DFT results

orthorhombic Cd$_{8}$S$_{5}$SeTe$_{2}$ (Pmm2, No. 25)
functional: GGA-PBEsol
ΔH$_{f}$: -0.5 eV/atom

A15 Ta$_{3}$Sn
functional: optB88-vdW
ΔH$_{f}$: 0.0 eV/atom

monoclinic TaNbAs$_{2}$Se$_{2}$ (C2/c, No. 15)
functional: GGA-PBEsol
ΔH$_{f}$: -0.6 eV/atom

hexagonal Nb$_{4}$InC$_{2}$P (P$\bar{6}$m2, No. 187)
functional: r²SCAN
ΔH$_{f}$: -0.7 eV/atom

hexagonal Mo$_{3}$InS$_{3}$ (P6$_{3}$/m, No. 176)
functional: DFT-LDA
remark: doubtful: it includes the strain energy of another functional's geometry
ΔH$_{f}$: -0.6 eV/atom

La2ScZn (P4mm)
functional: DFT-LDA
remark: doubtful: it includes the strain energy of another functional's geometry
ΔH$_{f}$: -0.1 eV/atom

hexagonal CaAlAsO (P6$_{3}$mc, No. 186)
functional: r²SCAN
ΔH$_{f}$: -2.1 eV/atom

monoclinic Co$_{2}$Ni$_{2}$IrAl$_{5}$ (C2/m, No. 12)
functional: r²SCAN
ΔH$_{f}$: -0.7 eV/atom

Sc2MnRh3 (Cmmm)
functional: r²SCAN
ΔH$_{f}$: -0.9 eV/atom

hexagonal Mg$_{3}$La$_{3}$Ir$_{2}$Au (P$\bar{6}$2m, No. 189)
functional: r²SCAN
ΔH$_{f}$: -0.7 eV/atom

A15 Ta$_{3}$Pt
functional: vdW-DF-cx
ΔH$_{f}$: -0.4 eV/atom

tetragonal Ti$_{4}$Rh$_{5}$Al (P4/mmm, No. 123)
functional: PET-OMAD-S (machine-learned potential)
ΔH$_{f}$: -0.8 eV/atom

orthorhombic Sc$_{2}$ZrNiCu$_{2}$Al$_{3}$ (Amm2, No. 38)
functional: GGA-PBEsol
ΔH$_{f}$: -0.5 eV/atom

LaIr2O6 (P-31m)
functional: SOGGA
ΔH$_{f}$: -1.5 eV/atom

monoclinic Ti$_{2}$MnSe$_{3}$S$_{3}$ (Cm, No. 8)
functional: r²SCAN
remark: doubtful: it includes the strain energy of another functional's geometry
ΔH$_{f}$: -1.2 eV/atom

tetragonal W$_{2}$Pd$_{12}$InGa (I4/mmm, No. 139)
functional: r²SCAN
ΔH$_{f}$: -0.2 eV/atom